DFT results

crystal	space group	case	theory	remark	substitutional energy [eV]
Al3Co	Pm-3m, #221	Pb replacing Al, 1 in 24	PBE	doubtful: it includes the strain energy of another functional's geometry	2.94
β-aluminum fluoride	-	Ge replacing Al (site 1 of 2), 1 in 6	PBEsol+D3(BJ)	doubtful: it includes the strain energy of another functional's geometry	6.78